DFT results

With r²SCAN, we obtain for Sr3Zn2 (#127) an elastic constant (C11) of 34.9 GPa, an elastic constant (C12) of 9.9 GPa, an elastic constant (C13) of 21.8 GPa, an elastic constant (C33) of 25.4 GPa, an elastic constant (C44) of 15.1 GPa and an elastic constant (C66) of 11.7 GPa.
With r2SCAN+rVV10, we obtain for C8H20N6O4S2 (#2) an elastic constant (C44) of 9.9 GPa, an elastic constant (C55) of 8.5 GPa, an elastic constant (C66) of 12.9 GPa, an elastic constant (C14) of 1.3 GPa, an elastic constant (C15) of 1.6 GPa and an elastic constant (C16) of -4.1 GPa.
Calculations on PbFCl-type CaHCl (#129) with r²SCAN yield an elastic constant (C11) of 99.1 GPa, an elastic constant (C12) of 24.8 GPa, an elastic constant (C13) of 35.1 GPa, an elastic constant (C33) of 42.8 GPa, an elastic constant (C44) of 36.0 GPa and an elastic constant (C66) of 36.1 GPa.
With r²SCAN, we obtain for Ba2ZnF6 (Cmce) an elastic constant (C11) of 95.5 GPa, an elastic constant (C12) of 57.2 GPa, an elastic constant (C13) of 57.1 GPa, an elastic constant (C22) of 102 GPa, an elastic constant (C23) of 51.6 GPa and an elastic constant (C33) of 101 GPa.
Calculations on Sr2MnMoO6 (P21/c) with r2SCAN+U yield an elastic constant (C44) of 76.2 GPa, an elastic constant (C55) of 73.4 GPa, an elastic constant (C66) of 54.0 GPa, an elastic constant (C15) of -2.5 GPa, an elastic constant (C25) of 2.0 GPa and an elastic constant (C35) of -2.2 GPa.
Calculations on SrYAu2Zn2 (#164) with r²SCAN yield an elastic constant (C11) of 116 GPa, an elastic constant (C12) of 71.4 GPa, an elastic constant (C13) of 42.5 GPa, an elastic constant (C33) of 73.9 GPa, an elastic constant (C44) of 14.5 GPa and an elastic constant (C14) of 2.1 GPa.
Calculations on MnN2Se2 (#12) with r2SCAN+rVV10 yield an elastic constant (C11) of 67.1 GPa, an elastic constant (C12) of 13.2 GPa, an elastic constant (C13) of 5.4 GPa, an elastic constant (C22) of 64.3 GPa, an elastic constant (C23) of 4.5 GPa and an elastic constant (C33) of 14.5 GPa.
Calculations on Ca2RhSbO6 (#14) with r²SCAN yield an elastic constant (C46) of -5.6 GPa.